DFT results

r2SCAN gives the (010) surface of CaAgGe2 (P21/m) (8.5 Å film) a workfunction of 4.04 eV. PBEsol predicts that a freestanding sheet of Sn2S3 has an electron affinity (EA) of 4.71 eV. HSE06+D3 predicts that a freestanding sheet of Te2O3F2 (P-1, triclinic) (number of layers: 1) has an electron affinity (EA) of 3.28 eV. r²SCAN+SOC gives La8AsTe4S3 (R-3m, rhombohedral) a density of states N(E) averaged over approximately EF ± 0.4 eV of 0.458 states/eV per atom. PET-OMat-S (machine-learned potential) predicts that PdCu2Zn3 (P4/mmm, tetragonal) has an average volume per atom of 13.5 Å^3/atom. OFR2 predicts that Mg3Cd3S2Se4 (Cm, monoclinic) has a computed max. energy gap near EF of 1.765 eV and a computed occupied-unoccupied gap of 1.765 eV. SCAN+rVV10 gives the (110) Zr3Fe2Cu surface (P4/mmm, tetragonal) (8.8 Å thick film) a workfunction of 4.09 eV. r2SCAN predicts that the (110) Zr4WZn3 surface (P4/mmm, tetragonal) (9.5 Å thick film) has a computed band gap Eg of 0.00 eV. PBEsol gives Cu6As2PS7 (Cc, monoclinic) (intermediate defect pair) a density of states N(E) averaged over approximately EF ± 0.4 eV of 0.337 states/eV per atom and an E_int of the pair (< 0 for attraction) of 0.014 eV. PBEsol gives Se substituting for P in HfZrAsP (P63mc) (1 in 8) a density of states N(E) averaged over approximately EF ± 0.4 eV of 0.272 states/eV per atom. r2SCAN gives a neutral Ca vacancy in CaHe2ZrF6 (Fm-3m) (40-atom cell) (remark: doubtful: the cell's symmetry or starting geometry may have kept it from a lower structure) a largest local magnetic moment (spin contribution) of 0.283 μB. HSE06 gives an In_Ge center in Mg3Ge2 (P4_32_12, tetragonal) (1-in-16 replacement) a density of states N(E) averaged over approximately EF ± 0.4 eV of 0.223 states/eV per atom. PBEsol predicts that Sr2Nb2O7 (C2/m) (remark: doubtful) has a harmonic average of the effective mass of holes over crystal directions of 1.772 mₑ. r2SCAN predicts that Mg2TeSO8 (P-4m2) has a strong-absorption onset (α = 10 μm⁻¹) of 5.183 eV, a reflectance R at λ = 589 nm of 3.213 %, a RI at 589 nm of 1.437, an Im(ñ) at 589 nm of 0.000, a RI at 193 nm of 1.371 and an Im(ñ) at 193 nm of 0.021. rev-vdW-DF2 predicts that a V_Ga⁰ center (5-fold site) in Sr2Au4Ga3Al (P-4m2, tetragonal) (30-atom supercell) has a density of states N(E) averaged over approximately EF ± 0.4 eV of 0.451 states/eV per atom. HISS+SOC gives Cs2PoCl2Br4 (I4/mmm, tetragonal) an electron band mass of 1.56 mₑ. AM05 predicts that Mg2ZrO4 (C2/m) has an electron band mass of 0.92 mₑ. r²SCAN+SOC predicts that Rb2HgGeSe4 (I-4, tetragonal) has a harmonic average of the effective mass of holes over crystal directions of 0.800 mₑ. r²SCAN+SOC gives a Lu_Sc center in Sc3Ir2Ga3 (P31m, trigonal) (1-in-9 replacement) (remark: doubtful: it includes the strain energy of another functional's geometry) a ΔE_sub of 0.13 eV. HSE06 gives the (010) surface of TiWO5 (Cm) (3.8 Å film) a surface energy per unit area of 0.50 J/m². PBEsol predicts that Na2CoSe2 (Ibam, orthorhombic) (remark: not the ground state) has a lattice constant a of 6.398 Å, a lattice constant b of 11.90 Å and a unit-cell parameter c of 5.717 Å. LDA predicts that Mn3Pd7 (C2/m, monoclinic) (remark: not the ground state) has a density of states N(E) averaged over approximately EF ± 0.2 eV of 0.752 states/eV per atom, a spin polarization near the Fermi level of 14.30 % and a largest local magnetic moment (spin contribution) of 3.978 μB. r2SCAN predicts that a V_Cu⁰ center in CaCu4Si3 (P4/mmm, tetragonal) (32-atom cell, chemical potentials of the pure elements) has a ΔEf of 1.36 eV. PBEsol predicts that Zn substituting for Cu in HCuOF (P21/c) (1 in 8) has a total magnetization of the cell of 1 μB and a largest local magnetic moment (spin contribution) of 0.623 μB. HISS gives the (100) surface of Ag2SiSe3 (Cmc21) (12.0 Å film) an electron affinity (EA) of 3.76 eV. AM05 gives MgFe2 (Fd-3m, cubic) a density of states N(E) averaged over approximately EF ± 0.4 eV of 1.007 states/eV per atom, a spin polarization near the Fermi level of -19.23 % and a largest local magnetic moment (spin contribution) of 1.625 μB. PBEsol+DMFT gives Si substituting for Bi in BiCrO3 (Pnma) (1 in 8) (remark: not the ground state) a largest persistent d-electron local moment in the paramagnet of 2.912 μB and a maximum instantaneous local moment of a d shell of 3.051 μB. WC predicts that a neutral F vacancy (4-fold site) in RbLi2F3 (I4/mmm) (30-atom cell) has a computed max. energy gap near EF of 5.428 eV and a computed occupied-unoccupied gap of 0.905 eV. PET-OMAD-S (machine-learned potential) gives Sr2Au3Al6 (P-62m) (remark: without LO-TO splitting) a top zone-centre optical mode of 361 cm-1. r2SCAN gives a V_Ga⁰ center (site 3 of 3) in In3Ga3As4Sb2 (Pm, monoclinic) (24-atom supercell) a computed occupied-unoccupied gap of 0.000 eV. rev-vdW-DF2 predicts that LaPtAs (P6_3/mmc, hexagonal) has a density of states N(E) averaged over approximately EF ± 0.4 eV of 0.344 states/eV per atom. HSE06 predicts that a Bi_Sb center in Zr5Al2Sb (Fmmm, orthorhombic) (1-in-4 replacement) (remark: doubtful: it includes the strain energy of another functional's geometry) has a ΔE_sub of 0.89 eV.